Simulation summary

AlSb, interstitial Ti atom by DD-RSH-CAM -> nearest-neighbour distance dNN of Ti (neighbour: Al), charge +2 2.80 Å, nearest-neighbour distance dNN of Ti (neighbour: Al), charge +1 2.75 Å, nearest-neighbour distance dNN of Ti (neighbour: Al), charge 0 2.68 Å